First-principles data

Ta (Im3̄m, No. 229), vacancy-trapped fluorine, nearest neighbors of F: 5 Ta / DFT-r2SCAN / minimum F-Ta distance 2.23 Å / distance from F to the nearest ideal Ta lattice site (vacant) 1.31 Å
Ta₂N (P3̄1m, No. 162), V_N–F complex, most stable N vacancy site, F with 4 Ta and 2 N neighbors / DFT-r2SCAN / minimum F-Ta distance 2.06 Å / minimum F-N distance 2.50 Å / d(F–nearest occupied ideal Ta site) 1.83 Å / off-centre distance of F from the nearest N vacancy site 1.9 Å
TaN (P-62m), F trapped at a vacancy of N, F next to 5 Ta / DFT-r2SCAN / minimum F-Ta distance 2.09 Å / distance from F to the nearest ideal N lattice site (vacant) 0.07 Å